Computed values

Pt (R-3m) / HSE03+SOC / average DOS within approximately ±0.2 eV of the Fermi level 1.286 states/eV per atom / average Fermi velocity 4.359 10⁵ m/s